First-principles data

HISS run on TiCoNiZn (F-43m), neutral Zn vacancy, 32-atom cell finished: near-Fermi-level density of states (DOS, window half-width ≈ 0.4 eV) = 0.521 states/eV per atom
HSE06 hybrid DFT run on HfBa₄O₆ (R3̄c, No. 167), strontium substituting for barium (6-fold site), 1 out of 16 finished: calculated largest Eg near the Fermi energy = 4.590 eV, calculated gap between the highest occupied and lowest unoccupied levels = 4.590 eV
MS-B86bl run on GaNiHf (P6̄2m, No. 189) finished: near-Fermi-level density of states (DOS, window half-width ≈ 0.4 eV) = 0.392 states/eV per atom
DFT (PBEsol) run on AlCo₃ (Fm3̄m, No. 225) finished: atomic volume = 11.0 A^3/atom
DFT (PBEsol) run on MnHf₅Sb₂ (C2/c, No. 15), neutral missing hafnium atom (15-fold site), 32 atoms per supercell finished: near-Fermi-level density of states (DOS, window half-width ≈ 0.4 eV) = 0.889 states/eV per atom, spin polarisation near the Fermi level = 2.71 %, largest single-site spin moment (m_max) = 0.804 Bohr magnetons
r2SCAN meta-GGA run on SnZnCu₂S₄ (I4̄2m, No. 121), sodium substituting for copper, 1 out of 8 finished: lattice parameter along the a axis = 5.432 Å, lattice parameter c = 11.03 Å, mean dopant–neighbour distance over the 4 closest atoms = 2.567 Å, ΔV/V (per-atom volumes) = 2.622 %
DFT (PBEsol) run on CoAsTe (P213), (001) surface, 8.9 Å film finished: surface energy per unit area = 0.98 J/m^2
rVV10 run on Pt₂TiTa₂Se₁₀ (Cm, No. 8), nanosheet, 1-layer-thick film finished: near-Fermi-level density of states (DOS, window half-width ≈ 0.2 eV) = 0.368 states/eV per atom
HSE06+D3(BJ) run on 1T-TaS₂ finished: near-Fermi-level density of states (DOS, window half-width ≈ 0.4 eV) = 0.349 states/eV per atom
DFT (PBEsol) run on PbSnBeMgAs₄ (I4̄, No. 82) finished: formation energy = -0.11 eV per atom
DFT (PBEsol) run on Tl₂CaBr₄ (P1̄, No. 2), neutral hydrogen in an interstitial position, 35-atom supercell, referenced to the pure elements finished: formation enthalpy = 2.44 eV
HSE06 hybrid DFT run on Dion–Jacobson layered perovskite Nb₂BiCsO₇, nitrogen substituting for oxygen (site 4 of 4), 1 out of 28 (remark: doubtful) finished: calculated largest Eg near the Fermi energy = 1.922 eV
r²SCAN+SOC run on CuAu I, platinum substituting for gold, 1 out of 16 finished: ΔE_sub = -0.27 eV
DFT (PBEsol) run on Mo3Co (Pm-3n), Pd substituting for Co, 1 in 8 finished: lattice parameter along the a axis = 4.846 Å, mean dopant–neighbour distance over the 12 closest atoms = 2.758 Å, ΔV/V (per-atom volumes) = 0.950 %
DFT-LDA run on TiTa₂C₃ (Pmmm, No. 47) finished: near-Fermi-level density of states (DOS, window half-width ≈ 0.4 eV) = 0.320 states/eV per atom
DFT-LDA run on alpha-Co (P6₃/mmc, No. 194), (0001) facet, 17.9 Å thick film finished: surface energy per unit area = 2.78 J/m^2; vs lab value: Co (β (HCP), P63/mmc): mean surface energy = 2.1 J/m²